Within DFT (r2SCAN), a Zn atom (neighbours O at 2.05, 2.06, 2.07, 2.08 and 2.17 Å; nearest metal Ga at 2.82 Å; 3.05 Å from the defect) at an O vacancy with one H 3.6 Å away (charge 0; as H on metal; the missing O was bonded to 1 In, 2 Ga and 1 Zn; the metals nearest to the vacant site are Ga at 1.8 Å, Zn at 2.7 Å, Ga at 3.0 Å, Ga at 3.4 Å and Ga at 3.7 Å) in amorphous InGaZnO<sub>4</sub> with a low mass density of 4.75 g cm⁻³ (remark: not checked against measurements; a learned potential made the glass; the isotropic part lacks core polarization; this form is never the stable one in HSE06) is found to have an isotropic ⁶⁷Zn hyperfine coupling constant of 9.7 MHz, a smallest-magnitude principal value of the ⁶⁷Zn hyperfine tensor of 8.9 MHz, a ⁶⁷Zn hyperfine principal value (intermediate in magnitude) of 9.5 MHz and a ⁶⁷Zn HFC tensor principal value of greatest magnitude of 10.6 MHz.
Within RPBE on rescaled r2SCAN geometries, one additional Br atom incorporated in an amorphous TaN matrix (in one cell, at the highest saddle of the easiest endless path, with nearby atoms N 2.36, Ta 2.36, Ta 2.50, Ta 2.83, Ta 2.87 Å away, without zero-point energy) (remark: not checked against measurements; a saddle's energy may be too low, if the glass itself settled; for H in metallic glasses such barriers are mostly above the measured ones; a learned potential made the glass) is found to have a per-atom activation energy of the permeation coefficient with Br<sub>2</sub> gas as the reference state of 6.10 eV and a diffusion activation energy of 5.65 eV.